First-principles data

compound & symmetry & functional & V/N [Å^3/atom] \\
\hline
Ag2InSn & P21/m & LDA & 20.4 \\
orthorhombic Cs2CdClI3 & Immm, orthorhombic & HSE06 & 44.7 \\